Computed values

1. rutile germanium oxide, germanium-site yttrium (Y_Ge), charge 0, spin 1/2, about Cs symmetry, nucleus: O with 2 Ge at 1.93 to 1.96 Å and 1 Y at 2.30 Å, with the most spin: HSE06 isotropic ¹⁷O hyperfine coupling a -51.5 MHz, axial ¹⁷O hyperfine coupling b (A∥ = a + 2b) -121 MHz, quadrupole coupling eQVzz/h of ¹⁷O -11.9 MHz, field-gradient asymmetry η 0.78, net spin on the atom (in its Voronoi cell) 0.789 electrons, net s spin on the atom (in its PAW sphere) 0.012 electrons
2. hafnium dioxide (space group Pca2_1), strontium–strontium complex (Sr_Hf–Sr_Hf), charge -1, spin 1/2, about C1 symmetry, nucleus: O with 1 O at 1.46 Å, 2 Hf at 2.08 to 2.56 Å and 2 Sr at 2.38 to 2.51 Å, part of the defect, 3.41 Å from the atom with the most spin: r2SCAN on HSE06 geometries (remark: the electron may be partly the host's own; in a test radical the isotropic part was over 25% off the all-electron value) isotropic ¹⁷O hyperfine coupling a 0.18 MHz, axial ¹⁷O hyperfine coupling b (A∥ = a + 2b) -0.15 MHz
3. theta-aluminium oxide, silicon–hydrogen complex (Si_Al–H_i), charge +1, spin 1/2, on the Al site with 4 O at a mean 1.77 Å, about C1 symmetry, nucleus: O with 1 H at 1.41 Å and 3 Al at 1.80 to 1.94 Å, 1.41 Å from the atom with the most spin: PBEsol on HSE06 geometries (remark: this charge is never the stable one) isotropic ¹⁷O hyperfine coupling a -129 MHz, axial ¹⁷O hyperfine coupling b (A∥ = a + 2b) -30.0 MHz, net spin on the atom (in its Voronoi cell) 0.188 electrons
4. monoclinic zirconium oxide (space group P2_1/c), aluminum–germanium complex (Al_Zr–Ge_Zr), charge 0, spin 1/2, about C1 symmetry, nucleus: O with 1 Ge at 1.80 Å and 2 Zr at 2.26 to 2.32 Å, 2.45 Å from the atom with the most spin: HSE06 (remark: a lower, rearranged state exists) isotropic ¹⁷O hyperfine coupling a -27.9 MHz, axial ¹⁷O hyperfine coupling b (A∥ = a + 2b) -19.7 MHz, quadrupole coupling eQVzz/h of ¹⁷O -6.30 MHz, field-gradient asymmetry η 0.28, net spin on the atom (in its Voronoi cell) 0.110 electrons, net s spin on the atom (in its PAW sphere) 0.004 electrons
5. ordered Hf0.5Zr0.5O2 (space group Pc), strontium–tantalum complex (Sr_Hf–Ta_Hf), polar orthorhombic phase, Hf and Zr in alternate (001) planes, charge -2, spin 1/2, about C1 symmetry, nucleus: O with 1 Ta at 2.04 Å, 1 Zr at 2.13 Å and 1 Hf at 2.14 Å, 2.04 Å from the atom with the most spin: PBEsol on HSE06 geometries isotropic ¹⁷O hyperfine coupling a 3.97 MHz, axial ¹⁷O hyperfine coupling b (A∥ = a + 2b) -2.81 MHz, quadrupole coupling eQVzz/h of ¹⁷O 2.14 MHz, net spin on the atom (in its Voronoi cell) 0.037 electrons